| Formula | Method | Shortest adsorbate-to-substrate Ta–N bond distance [Å] | Shortest Ta(adsorbate)–Ta(surface) bond length [Å] | Shortest adsorbate-to-substrate N–Ta bond distance [Å] | C–H bond length in the adsorbate [Å] | Ta–O bond length in the adsorbate [Å] | C–O bond length in the adsorbate [Å] |
|---|---|---|---|---|---|---|---|
| Ta(CH3OH)N adsorbed on the N-terminated (10-11) surface of ε-TaN | rev-vdW-DF2 | 2.18 | 2.67 | 2.06 | 1.10 | 2.19 | 1.45 |